Computed values

When interstitial Zn in Ta2AlC (space group P63/mmc) is calculated with DFT (r2SCAN), the magnetic moment of Zn is 0 μB, the relaxation volume is 9.8 Å³, the shortest Zn-Al distance is 2.27 Å and the shortest Zn-Ta distance is 2.80 Å.